At the ωB97M-V/SMD//B3LYP-D4 with no outer waters level, aqueous [Fe(C6H5N3)(OH)(H2O)4]²⁺ (octahedral, sextet, ligand bound by 1 ring N, protonated at ring N; ligand, in any protonation state: benzotriazole) shows a Wiberg bond index between Fe and the ring N of the ligand of 0.26, an iron–hydroxo Wiberg bond order (WBO) of 0.72, a Fe–O<sub>w</sub> Wiberg bond index (min) of 0.16 and a max. WBI(Fe–OH2) of 0.22.